According to rev-vdW-DF2, TaRh2Al in P4/mmm has a DOS within ~0.2 eV of E_F of 0.512 states/eV per atom and a mean carrier speed at the Fermi energy of 5.844 10⁵ m/s.